[PBEsol] AlGa2Sb3 (P3m1, no. 156), biaxially strained by +1% in the (10-10) plane (remark: doubtful: the gap is so narrow that the bands may be crossed or inverted): calculated smallest direct gap = 0.123 eV
[GW (G₀W₀@PBE)] CdF4Zn (Cmmm, no. 65): calculated smallest direct gap = 6.111 eV
[PBEsol+D3(BJ)] Zn2CdSe3 (Cmc21), on the lattice of Zn2CdS3: calculated smallest direct gap = 1.401 eV
[rev-vdW-DF2] GeSeSnTe (Pmc21, no. 26), biaxially strained by +2% in the (100) plane, cell otherwise fixed: calculated smallest direct gap = 0.454 eV